DFT results

HfNi2Si2 (I4/mmm), +2% uniaxial strain along [001], other dimensions held by DFT-PBEsol → computed band gap 0.00 eV
Sc3Tl2InS6 (C2/m) by PET-MAD-S 1.6 (machine-learned potential) → lowest optical phonon at the zone centre (negative if imaginary) -38.10 cm⁻¹
Ti3Ru (Fm-3m) by BEEF-vdW → energy relative to the Immm structure 109.2 meV/atom
La2RhGa (Amm2) by SevenNet-l3i5 (machine-learned potential) (remark: doubtful: it relaxed to a cell whose proportions differ from the given one's by over 8%) → lowest optical phonon at the zone centre (negative if imaginary) 56.61 cm⁻¹
Cd5HgZn2Te8 (P3m1) by AM05 (remark: doubtful: it includes the strain energy of another functional's geometry) → formation energy -0.36 eV/atom
RbIBr2 (R-3m) by DFT (LDA) → mean electronic relative permittivity 3.859, long-wavelength refractive index (mean over directions) 1.964, birefringence (extraordinary less ordinary index) 0.637
sudovikovite (PtSe2) by DFT (LDA) (remark: doubtful: it relaxed to a cell whose proportions differ from the given one's by over 8%) → density of states within about 0.2 eV of the Fermi level 0.276 states/eV per atom, mean Fermi velocity 4.732 10⁵ m/s
VPb2I6 (C2/m) by r2SCAN+rVV10 → largest spin moment on one atom 2.810 μB